Computed values

Si–O bond cleavage in SiF3-OSi(OSiH3)3 (a cluster model of SiO2) by HF together with H3O⁺ in aqueous solution, microsolvated by 3 additional H2O, c(preassociated etchant) = 1 mol/L, associative path | ωB97M-V/SMD//B3LYP-D4 (remark: this method missed its lab check) | ΔEel(separated reactants → reactant complex) -38.9 kJ mol⁻¹ | electronic energy of TS1 (Si–F bond formation and H transfer) relative to the separated reactants -28.9 kJ mol⁻¹ | electronic energy change from the separated reactants to the first intermediate (adduct) -69.5 kJ mol⁻¹ | ΔE‡_elec (separated reactants → TS2, Si–O bond formation) -45.4 kJ mol⁻¹ | electronic energy of the adduct intermediate IM2 with respect to the separated reactants -64.5 kJ mol⁻¹ | electronic energy ΔE of the third TS (transfer of H) measured from the isolated reactants -67.8 kJ mol⁻¹
the aqueous cleavage of the Si-O bond of Si(CH3)3-OSi(OH)3 (a cluster model of a silylated oxide or low-k film) by acid hydrolysis with H3O⁺, 3 further explicit waters, etchant at 1 mol/L, direct path with no adduct | ωB97M-V/SMD//B3LYP-D4 (remark: this method missed its lab check; probably too high, as the hydronium must stay beside the bond) | ΔEel(separated reactants → reactant complex) -48.2 kJ mol⁻¹ | electronic energy of the transition state relative to the separated reactants (Si-O forms, Si-O breaks and H transfer) 30.1 kJ/mol | Eel(product complex) − Eel(separated reactants) -26.4 kJ mol⁻¹
the aqueous oxidation of the Ge-Si bond of Ge(OH)3-SiH3 (a cluster model of SiGe) by H2O2, 3 further explicit waters, etchant at 1 mol/L, multistep oxidation | ωB97M-V/SMD//B3LYP-D4 (remark: this method missed its lab check) | ΔEel(separated reactants → reactant complex) -43.5 kJ mol⁻¹ | electronic energy of TS1 (Si–O bond formation and 2 H transfers) relative to the separated reactants 13.9 kJ mol⁻¹ | electronic energy of the first intermediate relative to the separated reactants (with the bond whole) 6.6 kJ/mol | electronic energy ΔEel of the second TS (H transfer with rupture of the Ge–Si bond) referenced to the infinitely separated reactants 13.4 kJ mol⁻¹ | electronic energy of the second intermediate relative to the separated reactants (with the bond broken and nothing in its place) -73.6 kJ/mol | electronic energy of the third transition state relative to the separated reactants (Si-O forms and H transfer) -26.3 kJ/mol
acid hydrolysis of the Sn–O bond in the SnO2 cluster model Sn(OH)3-OSn(OH)3 by aqueous H3O⁺, no further explicit waters, etchant at 1 mol/L, hydrolysis | ωB97M-V/SMD//B3LYP-D4 (remark: this method missed its lab check; includes the metal's uptake of water; the metal may hold too few waters; with so few waters the separated reactants lie too high, so the etchant seems too reactive; forms with a further bridge, which can be much lower, were left out) | ΔEel(separated reactants → reactant complex) -109.6 kJ mol⁻¹ | electronic energy of the transition state relative to the separated reactants (Sn-O breaks and H transfer) -54.6 kJ/mol | Eel(product complex) − Eel(separated reactants) -61.9 kJ mol⁻¹
the aqueous cleavage of the Si-C bond of Si(OH)F2-CH3 (a cluster model of a low-k organosilicate) by F⁻, 3 further explicit waters, etchant at 1 mol/L, associative path | ωB97M-V/SMD//B3LYP-D4 (remark: this method missed its lab check) | ΔEel(separated reactants → reactant complex) -46.3 kJ mol⁻¹ | electronic energy change from the separated reactants to the first transition state (forming the Si-F bond) -35.5 kJ mol⁻¹ | electronic energy of the intermediate (IM, adduct) relative to the separated-reactant asymptote -62.7 kJ mol⁻¹ | electronic energy of the second transition state relative to the separated reactants (Si-O forms, Si-C breaks and H transfer) 81.4 kJ/mol | Eel(product complex) − Eel(separated reactants) -160.9 kJ mol⁻¹
the aqueous oxidation of the Si-Si bond of Si(SiH3)F2-SiH3 (a cluster model of silicon) by H2O2 with F⁻, 3 further explicit waters, etchant at 1 mol/L, its parts already together, multistep oxidation | ωB97M-V/SMD//B3LYP-D4 (remark: this method missed its lab check) | ΔEel(separated reactants → reactant complex) -33.9 kJ mol⁻¹ | electronic energy of TS1 (Si–O bond formation and 2 H transfers) relative to the separated reactants -23.5 kJ mol⁻¹ | electronic energy of the intermediate (IM, adduct) relative to the separated-reactant asymptote -47.2 kJ mol⁻¹ | electronic energy of the second transition state relative to the separated reactants (Si-O forms, Si-Si breaks, O-O breaks and 3 H transfers) -11.9 kJ/mol | Eel(product complex) − Eel(separated reactants) -632.6 kJ mol⁻¹
aqueous cleavage of the Ga-O bond of Ga(OH)2(H2O)-OZn(OH)(H2O)2 (a cluster model of an oxide of In, Ga, Zn or Sn, such as IGZO or ITO) by HF with H3O⁺, with 3 extra waters treated explicitly, 1 mol L⁻¹ preassembled etchant, metal first coordinates the incoming group | ωB97M-V/SMD//B3LYP-D4 (remark: this method missed its lab check; includes the metal's uptake of water; the metal may hold too few waters; forms with a further bridge, which can be much lower, were left out) | ΔEel(separated reactants → reactant complex) -159.8 kJ mol⁻¹ | electronic energy change from the separated reactants to the first transition state (forming the Ga-F bond) -132.4 kJ mol⁻¹ | relative electronic energy of the intermediate with the bond uncleaved and a new ligand other than water at the metal center (separated reactants = 0) -185.9 kJ mol⁻¹ | electronic energy ΔEel of the second TS (H transfer with rupture of the Ga–O bond) referenced to the infinitely separated reactants -114.1 kJ mol⁻¹ | Eel(product complex) − Eel(separated reactants) -169.3 kJ mol⁻¹
cleavage of the SiH2-Si backbond by F⁻ in water on an edge of the H-capped Si10 cage model of Si(100), microsolvated by 3 additional H2O, c(etchant) = 1 mol/L, direct path without an adduct | ωB97M-V/SMD//B3LYP-D4 (remark: this method missed its lab check) | ΔEel(separated reactants → reactant complex) -25.9 kJ mol⁻¹ | electronic energy of the first transition state relative to the separated reactants (Si-F forms and Si-Si breaks) 20.9 kJ/mol | electronic energy of the reaction intermediate (bond broken, new group bound to the centre) relative to the isolated reactants 6.7 kJ mol⁻¹ | electronic energy of the second transition state relative to the separated reactants (Si-O forms and H transfer) 35.0 kJ/mol | Eel(product complex) − Eel(separated reactants) -85.7 kJ mol⁻¹